Simulation summary

| crystal | case | method | remark | ⁷¹Ga C_Q [MHz] | η (EFG) |
|---|---|---|---|---|---|
| amorphous InGaZnO4 cooled from the melt at 3 K/ps | Ga atom (neighbours O at 1.81, 1.82, 1.88 and 1.92 Å; nearest metal Zn at 3.05 Å; 2.86 Å from the defect) at interstitial H (charge +1; as a hydroxyl; nearest metals Zn at 2.5 Å, In at 2.6 Å, Ga at 2.9 Å, Zn at 2.9 Å and Zn at 3.1 Å) | LAK on r²SCAN geometries | such values missed their lab check; a learned potential made the glass; includes a lasting rearrangement of the glass; the sign means little, as η is near 1 | 10.7 | 0.91 |